Simulation summary

compound, system, functional, remark, result
an extra C atom in amorphous W64B20N16, "in one cell, at the most stable site, with nearby atoms W 2.06, W 2.08, W 2.12, W 2.25, W 2.26 Å away, without zero-point energy", r2SCAN, "not checked against measurements; a site's energy may be too low, if the glass itself settled; a most stable site has a host atom moved to another place, and a lower one may have been missed; a learned potential made the glass", "solution energy per atom at the lowest-energy site, referenced to diamond -0.45 eV"
one additional O atom incorporated in an amorphous Ru₅₀Zr₅₀ matrix, "single cell, lowest-energy site, Zr neighbors at 2.09, 2.14, 2.16 and 2.17 Å, no ZPE", r2SCAN, "not checked against measurements; a most stable site has a host atom moved to another place, and a lower one may have been missed; a learned potential made the glass", "solution energy E_sol at the lowest-energy site (per atom, referenced to triplet O₂ gas) -5.35 eV"
one additional F atom incorporated in an amorphous Cu₅₀Ta₅₀ matrix, "single cell, lowest-energy site, Ta neighbors at 2.14, 2.17, 2.24 and 2.53 Å, no ZPE", RPBE on rescaled r2SCAN geometries, not checked against measurements; a learned potential made the glass, solution energy per atom at the most stable site relative to F₂ gas -1.70 eV
an extra N atom in amorphous TiN, "mean over cells, without zero-point energy", r2SCAN, "not checked against measurements; a most stable site has a host atom moved to another place, and a lower one may have been missed; a learned potential made the glass", solution energy per atom at the most stable site relative to N₂ gas -2.39 eV
an extra H atom in amorphous Ru72B28, "mean over cells, without zero-point energy", PBEsol on rescaled r2SCAN geometries, the same calculation in r2SCAN missed its lab check on diffusion barriers; a learned potential made the glass, solution energy per atom at the most stable site relative to H₂ gas -0.19 eV
one additional O atom incorporated in an amorphous Ti₄₇N₃₃O₂₀ matrix, "single cell, lowest-energy site, Ti neighbors at 1.97, 1.98, 2.08 and 2.19 Å, no ZPE", RPBE on rescaled r2SCAN geometries, "not checked against measurements; the glass itself settled at a site, which makes this unsure; a most stable site has a host atom moved to another place, and a lower one may have been missed; a learned potential made the glass", "solution energy E_sol at the lowest-energy site (per atom, referenced to triplet O₂ gas) -4.52 eV"
an extra Ar atom in amorphous Ru50Ta50, "in one cell, at the most stable site, with nearby atoms Ru 2.44, Ru 2.67, Ta 2.67, Ru 2.75, Ta 2.75, Ta 2.77 Å away, without zero-point energy", PBEsol on rescaled r2SCAN geometries, "not checked against measurements; a site's energy may be too low, if the glass itself settled; a most stable site has a host atom moved to another place, and a lower one may have been missed; a learned potential made the glass", "solution energy at the most stable site per atom, relative to Ar gas 5.96 eV"
an extra Br atom in amorphous W2N, "in one cell, at the most stable site, with nearby atoms W 2.59, W 2.59, N 2.84, N 2.90, N 2.95, N 2.96, W 2.97 Å away, without zero-point energy", PBEsol on rescaled r2SCAN geometries, "not checked against measurements; the glass itself settled at a site, which makes this unsure; a most stable site has a host atom moved to another place, and a lower one may have been missed; a learned potential made the glass", solution energy per atom at the most stable site relative to Br₂ gas 0.96 eV
one additional O atom incorporated in an amorphous Ru₈₀P₂₀ matrix, "single cell, lowest-energy site, Ru neighbors at 1.92, 2.04, 2.05 and 2.10 Å, no ZPE", RPBE on rescaled r2SCAN geometries, "not checked against measurements; a most stable site has a host atom moved to another place, and a lower one may have been missed; a learned potential made the glass", "solution energy E_sol at the lowest-energy site (per atom, referenced to triplet O₂ gas) -0.19 eV"
an extra Br atom in amorphous WN, "in one cell, at the most stable site, with nearby atoms W 2.55, W 2.58, W 2.58, N 2.63, N 2.71, N 2.81, N 2.81, W 3.02, W 3.21, W 3.22 Å away, without zero-point energy", r2SCAN, "not checked against measurements; a site's energy may be too low, if the glass itself settled; a most stable site has a host atom moved to another place, and a lower one may have been missed; a learned potential made the glass", solution energy per atom at the most stable site relative to Br₂ gas 1.43 eV
an extra C atom in amorphous Ir45Ta55, "in one cell, at the most stable site, with nearby atoms Ta 2.16, Ta 2.17, Ta 2.17, Ta 2.18, Ta 2.21, Ta 2.22 Å away, without zero-point energy", PBEsol on rescaled r2SCAN geometries, not checked against measurements; a learned potential made the glass, "solution energy per atom at the lowest-energy site, referenced to diamond -1.82 eV"
one additional Cl atom incorporated in an amorphous Ru₇₂B₂₈ matrix, "mean across simulation boxes, uncorrected for zero-point motion", RPBE on rescaled r2SCAN geometries, "not checked against measurements; a most stable site has a host atom moved to another place, and a lower one may have been missed; a site's energy may be too low, if the glass itself settled; a cell of the glass isn't fully settled; a learned potential made the glass", solution energy per atom at the most stable site relative to Cl₂ gas 2.25 eV
one additional O atom incorporated in an amorphous Cu₅₀Ta₅₀ matrix, "single cell, lowest-energy configuration, local environment Ta (2.12, 2.15, 2.17, 2.24, 2.25, 2.31 Å), no ZPE", PBEsol on rescaled r2SCAN geometries, not checked against measurements; a learned potential made the glass, "solution energy E_sol at the lowest-energy site (per atom, referenced to triplet O₂ gas) -4.07 eV"
one additional S atom incorporated in an amorphous Ti₄₂Si₈N₅₀ matrix, "in one cell, at the most stable site, with nearby atoms Si 2.19, Ti 2.31, Ti 2.56 Å away, without zero-point energy", PBEsol on rescaled r2SCAN geometries, "not checked against measurements; a cell of the glass isn't fully settled; a most stable site has a host atom moved to another place, and a lower one may have been missed; a learned potential made the glass", "solution energy E_sol at the lowest-energy site (per atom, referenced to triplet S₂ gas) -3.08 eV"
one additional N atom incorporated in an amorphous Ta₇₅Si₂₅ matrix, "single cell, lowest-energy configuration, local environment Ta (2.12, 2.13, 2.16, 2.17, 2.25, 2.38 Å), no ZPE", PBEsol on rescaled r2SCAN geometries, "not checked against measurements; the glass itself settled at a site, which makes this unsure; a most stable site has a host atom moved to another place, and a lower one may have been missed; a learned potential made the glass", solution energy per atom at the most stable site relative to N₂ gas -3.36 eV
one additional F atom incorporated in an amorphous Ru₃₇Ta₃₇N₂₆ matrix, "in one cell, at the most stable site, with nearby atoms Ta 2.11, Ta 2.20, Ta 2.23, N 2.31, Ta 2.69 Å away, without zero-point energy", PBEsol on rescaled r2SCAN geometries, not checked against measurements; a learned potential made the glass, solution energy per atom at the most stable site relative to F₂ gas -2.39 eV
an extra F atom in amorphous Ru72B28, "in one cell, at the most stable site, with nearby atoms Ru 2.11, Ru 2.13, Ru 2.25, Ru 2.57 Å away, without zero-point energy", r2SCAN, "not checked against measurements; a most stable site has a host atom moved to another place, and a lower one may have been missed; a learned potential made the glass", solution energy per atom at the most stable site relative to F₂ gas -1.07 eV
an extra Cl atom in amorphous Ti35Si22N43, "mean over cells, without zero-point energy", PBEsol on rescaled r2SCAN geometries, "not checked against measurements; a site's energy may be too low, if the glass itself settled; a most stable site has a host atom moved to another place, and a lower one may have been missed; the glass itself settled at a site, which makes this unsure; a learned potential made the glass", solution energy per atom at the most stable site relative to Cl₂ gas -1.70 eV
one additional Br atom incorporated in an amorphous Ti₃₅Si₂₂N₄₃ matrix, "1 cell, minimum-energy site, neighbor distances d(Ti) = 2.62, 2.72, 2.74 Å, excl. ZPE", PBEsol on rescaled r2SCAN geometries, "not checked against measurements; a site's energy may be too low, if the glass itself settled; a most stable site has a host atom moved to another place, and a lower one may have been missed; a learned potential made the glass", solution energy per atom at the most stable site relative to Br₂ gas -2.63 eV
one additional C atom incorporated in an amorphous Ta₄N₅ matrix, "one simulation cell, preferred (lowest-energy) site, with Ta at 2.11, 2.18, 2.22, 2.24, 2.26 Å, ZPE neglected", r2SCAN, "not checked against measurements; a cell of the glass isn't fully settled; a most stable site has a host atom moved to another place, and a lower one may have been missed; a learned potential made the glass", "solution energy per atom at the lowest-energy site, referenced to diamond -0.57 eV"
one additional H atom incorporated in an amorphous Ta₇₅Si₂₅ matrix, "single cell, lowest-energy site, Ta neighbors at 1.96, 1.97, 1.98 and 2.09 Å, no ZPE", RPBE on rescaled r2SCAN geometries, the same calculation in r2SCAN missed its lab check on diffusion barriers; a learned potential made the glass, solution energy per atom at the most stable site relative to H₂ gas -0.30 eV
one additional S atom incorporated in an amorphous Ti₃₇Al₂₇C₃₆ matrix, "in one cell, at the most stable site, with nearby atoms Al 2.29, Ti 2.32, Ti 2.42, Ti 2.48, Ti 2.52, Ti 2.84 Å away, without zero-point energy", RPBE on rescaled r2SCAN geometries, "not checked against measurements; the glass itself settled at a site, which makes this unsure; a most stable site has a host atom moved to another place, and a lower one may have been missed; a learned potential made the glass", "solution energy E_sol at the lowest-energy site (per atom, referenced to triplet S₂ gas) -1.66 eV"